1. BaO₆SrZr₂ (space group P4/mmm): revPBE calculated E_gap 3.27 eV